Computed values

* wurtzite BeS in P63mc, -1% biaxial strain in the (0001) plane: DD-RSH-CAM theoretical Eg^dir 6.855 eV
* hexagonal rhodium aluminum germanide (RhAl6Ge2) in P-62m: OFR2 V/N 16.3 A^3/atom